Simulation summary

According to scalar-relativistic CCSD(T), an isolated pair of neutral Ca and Bi atoms (lowest electronic state found, relative to the separate atoms) (remark: not checked against measurements; lacks spin-orbit coupling, which matters here; less sure, as one determinant describes the pair poorly) has an interatomic potential energy U(r) at r = 2.4 Å of 0.906 eV and an interatomic potential energy U(r) at r = 2.6 Å of 0.006 eV. At the rev-vdW-DF2 level, a CH₃C adlayer on the Si-terminated IrSi(011) surface (axes b < a < c) (1.57 nm² surface supercell) (remark: the surface itself rearranges) shows a φ (coverage 7.6 nm⁻²) of 3.59 eV, a q_Bader per adsorbate (average, 7.6 nm⁻²) of -0.95 e, a φ (coverage 8.9 nm⁻²) of 3.50 eV, a q_Bader per adsorbate (average, 8.9 nm⁻²) of -0.86 e, a φ (coverage 9.5 nm⁻²) of 3.36 eV and a q_Bader per adsorbate (average, 9.5 nm⁻²) of -0.82 e. At the scalar-relativistic PBE0 level, a two-atom system of uncharged C and Sb in free space (lowest state found, referenced to the free atoms) (remark: not checked against measurements) shows an interatomic potential energy U(r) at r = 1.8 Å of -3.274 eV. At the transition-state theory on optB88-vdW//r2SCAN+rVV10 level, HfI4 adsorbed on a full inhibitor layer of 3-hexyne (bound by hexyne → C6H9* + ½ H2; 3.2 per nm²) on bare ruthenium(0001) (1.57 nm² surface unit cell) (remark: not checked against measurements; with estimated vibrations) shows a log10 of the molecular desorption rate constant in s⁻¹ at 150 °C of 10.5, a log10 of the molecular desorption rate constant in s⁻¹ at 250 °C of 11.9 and a log10 of the molecular desorption rate constant in s⁻¹ at 350 °C of 12.8. According to ωB97X-D3(BJ), the activated complex of the gas-phase reaction in which SiH₂Cl₂ silylates InCl₃ to yield In(SiHCl₂)Cl₂ and HCl (singlet pathway) has an In···Cl separation in the bond undergoing cleavage of 2.53 Å, a breaking-bond In-Cl MBO of 0.56, a H···Si separation in the bond undergoing cleavage of 1.89 Å, a breaking-bond H-Si MBO of 0.32, a forming In–Si bond length of 2.75 Å and a Mayer bond order of the forming In-Si bond of 0.51. According to HISS, F on O's site in amorphous InGaZnO4 (cooled at 3 K/ps) (at an O site originally bonded to Ga at 1.90 Å, Zn at 1.92 Å, Zn at 2.01 Å, In at 2.30 Å) (remark: a learned potential made the glass; not checked against measurements; one site in one model; a lower form of another sort isn't counted) has an E_c − ε(+1/−1) of -0.92 eV. At the ωB97M-V//r2SCAN+rVV10 with a CCSD(T) cluster correction level, the reaction O-SiMe2(NMe2)* + H2O + H2O → O-SiMe2(OH)* + HNMe2 + H2O (co-reactant's ligand exchange; following O-H* + SiMe2(NMe2)2 → O-SiMe2(NMe2)* + HNMe2; the grafted Si is bonded to one O of the surface) on alpha-cristobalite SiO₂ (101) surface, single silanol coverage 4.9 /nm² (surface cell area 1.63 nm²) (remark: r2SCAN+rVV10 missed its lab check on barriers) shows an activation energy with respect to the adsorbed reactant of 0.76 eV, an E_TS relative to separated reactants of 0.05 eV, a reverse activation energy from the adsorbed products of 1.21 eV and a max(E_j − E_i) over all states i and later states j of the reaction path, including the desorbed state of 0.90 eV. According to ωB97M-V without VV10//ωB97X-D3(BJ), gaseous HCHO (name: formaldehyde) (remark: not checked against measurements) has a mean static electronic polarizability volume α′ of 2.64 Å3. At the RPBE + dilute-defect thermodynamics with r2SCAN vibrations level, interstitial Al (Alᵢ) in orthorhombic ZrAl (space group Cmcm) (most favourable hollow-site position identified, excluding dumbbell configurations) (remark: not checked against measurements) shows a log10 c_eq (per lattice site) at 400 °C, stoichiometric composition of -18.3, a log10 of the equilibrium defect site fraction (per lattice site) at 400 °C, 0.2 at.% Al excess of -15.2 and a log10 of the equilibrium defect site fraction (per lattice site) at 400 °C, 0.2 at.% Zr excess of -21.4. At the ωB97M-V/SMD//B3LYP-D4 level, Si–Si cleavage through H₃PO₄-assisted water attack on SiH(SiH₃)₂-SiH₃ (a molecular model of silicon) in aqueous solution (3 additional explicit water molecules, 1 M etchant, associative mechanism) (remark: this method missed its lab check) shows a free energy of activation ΔG_act (25 °C, max. rise from reactants or any prior minimum) of 161.7 kJ/mol, a decadic logarithm of the Eyring–Polanyi rate per bond in s⁻¹ at 25 °C with etchant at 1 mol dm⁻³ of -15.5 and a log_10 of the per-bond second-order Eyring rate constant (M⁻¹ s⁻¹) at 25 °C in the dilute limit of -15.5. At the ωB97M-V//ωB97X-D3(BJ) level, Sn(NH₂)₃⁺ → NH₂⁺ + Sn(NH₂)₂ (gas phase) (remark: not checked against measurements; a structure keeps a stray imaginary mode) shows a dissociation energy at 0 K of 5.77 eV. At the scalar-relativistic PBE0 level, an isolated pair of neutral Li and Cu atoms (lowest electronic state found, relative to the separate atoms) (remark: not checked against measurements) shows an interatomic potential energy U(r) at r = 1.3 Å of 3.264 eV, an interatomic potential energy U(r) at r = 1.4 Å of 1.756 eV, an interatomic potential energy U(r) at r = 1.5 Å of 0.675 eV, an interatomic potential energy U(r) at r = 1.6 Å of -0.110 eV and an interatomic potential energy U(r) at r = 1.8 Å of -1.084 eV. At the DFT-r2SCAN level, interstitial O in amorphous Ga-Zn oxide (Ga:Zn = 1:2) (at a site where it rests at charge 0 as a peroxide ion, with O bonded to Ga at 1.90 Å, Zn at 2.08 Å, and O bonded to Zn at 1.92 Å, Zn at 1.98 Å) (remark: a learned potential made the glass; not checked against measurements, and a related check on crystals missed; a single hole may be bound too weakly; one site in one model; a lower form of another sort isn't counted) shows an E_c − ε(0/−1) of 0.53 eV, an E_c − ε(−1/−2) of 1.18 eV, an ε(0/−1) − E_v of 0.80 eV and an ε(−1/−2) − E_v of 0.16 eV. According to DD-PBE0, O-vacancy defect in a-In-Ga-Zn-O of metal composition In:Ga:Zn = 2:1:2 (atomic) (remark: a learned potential made the glass; may be too deep; leaves out levels buried in the valence band; some of its traps are shallow in r2SCAN, and may ionise in a larger cell) has an inter-site standard deviation of the occupied defect-state Kohn-Sham eigenvalue, charge 0 of 0.39 eV. At the DD-r2SCAN + one-dimensional multiphonon theory with HSE06 coupling level, a Ga atom occupying a P lattice site (GaP) in zinc blende indium phosphide (spin magnetic moments of 2 and 1 μB in charge states 0 and -1, respectively) (remark: the spin is unsure; the carrier changes its orbital on the way; from an extrapolated curve; other routes probably dominate; depends on where the coupling is taken; such values missed their lab check badly, and real capture can be far faster) shows an electron capture cross section by direct multiphonon emission at 300 K for the defect in charge state 0 of 8.2e-22 cm². According to HSE06 (partly with r2SCAN force constants) + T-matrix and Boltzmann transport, a W atom occupying an Al lattice site (WAl) in wurtzite aluminum nitride (+3 charge state, 1 × 10²⁰ defects per cm³, at 300 K within the relaxation time approximation, excluding scattering by free carriers) (remark: the same calculation in r2SCAN missed its lab check on dopants that give free carriers; the defect's scattering is probably a little low) has a phonon frequency at 50% cumulative lattice thermal conductivity of 5.5 THz and a phonon mean free path at 50% cumulative thermal conductivity of 41 nm.